Simulation summary

With r²SCAN on HSE06 geometries, we obtain for Al on Hf's site next to Nb on Hf's site in monoclinic HfO2 (P21/c) (charge +1, spin 1/2, about C1 symmetry, nucleus: Hf with 7 O at 2.03 to 2.32 Å, 2.32 Å from the atom with the most spin) (remark: a lower, rearranged state exists; the isotropic part lacks core polarization) an isotropic ¹⁷⁷Hf hyperfine coupling a of -13.9 MHz and an axial ¹⁷⁷Hf hyperfine coupling b (A∥ = a + 2b) of -0.74 MHz.